Calculated properties

amorphous InGaZnO_x (In/Ga/Zn molar ratio 1/2/1), O atom (neighbours Ga at 1.79 Å (which has 4 O), Zn at 1.94 Å (4 O), Ga at 2.00 Å (4 O); 2.64 Å from the defect) at interstitial H (charge -1; as H on metal; nearest metals Ga at 1.6 Å, Ga at 2.7 Å, Zn at 2.7 Å, Zn at 3.0 Å and Zn at 3.3 Å) by LAK ΔSCF on r2SCAN geometries (remark: not checked against measurements; a learned potential made the glass; usually not the lowest form at this charge; without the cell's charged background, about 0.2 eV higher per unit of positive charge) => O 1s chemical shift in binding energy, referenced to the average of all O sites in the defect-free film -0.06 eV
hexagonal lanthanum oxide, Hf_La-Ge_La complex, charge +2, atom: O with 1 Ge at 1.81 Å, 1 Hf at 2.17 Å and 2 La at 2.56 to 2.57 Å, 1.8 Å from the defect by PBEsol ΔSCF on r2SCAN geometries (remark: such values missed their lab check) => O 1s core-level shift relative to the same site in the perfect crystal 1.41 eV, O 1s binding energy minus its site-averaged value in the defect-free lattice 1.54 eV